Calculated properties

Crystal  Space group  System  Functional  Result
CuAu-ordered AlGaN2  P-4m2  -  DFT (r2SCAN)  bulk elastic modulus 201 GPa
Ag10P2S8I3Cl  Cm  -  HSE06@PBE  computed bandgap 2.2 eV
AlInO3  No. 194  Ga-on-Al substitution (Ga_Al), 1-in-8 replacement  hybrid DFT (HSE06)  computed largest Eg near the Fermi energy 3.916 eV; computed E_gap (HOMO-LUMO) 3.916 eV
TiTaGe2Si2  No. 22  -  PET-OMat-S (machine-learned potential)  volume per atom 15 Å³ per atom
GeSb2Se4  R3m  Br substituting for Se (next to 3 Ge), 1 in 16  rev-vdW-DF2  substitution energy -0.3 eV
WHfS2Se2  No. 156  -  DFT (LDA)  density of states N(E) averaged over approximately EF ± 0.4 eV 0.203 states/eV per atom
ScCdInO4  No. 160  neutral antisite Sc on the Cd sublattice (Sc_Cd), periodic cell with 49 atoms  DFT (PBEsol)  computed largest Eg near the Fermi energy 1.510 eV; computed E_gap (HOMO-LUMO) 0.000 eV
Si3C  Imm2  (110) surface, 6.5 Å film  DFT (r2SCAN)  mean nearest-neighbour distance 1.858 angstrom; geometric slab thickness excluding atomic radii 5.832 angstrom; shortest nearest-neighbor distance 1.775 angstrom
InVC2 (11-20) surface  No. 160  8.5 Å thick film  DFT (PBEsol)  surface energy γ 1.7 J/m^2
Al2AsBi  P3m1  (11-20) surface, 8.6 Å film  DFT (PBE)  surface energy γ 0.3 J/m^2
NaS2 (1 1 0) surface  No. 122  3.4 Å thick film  optB88-vdW  E_vac − E_CBM 2.9 eV
Ni6Cu2AgIn3  No. 187  -  PET-OMat-S (machine-learned potential)  bulk elastic modulus 112 GPa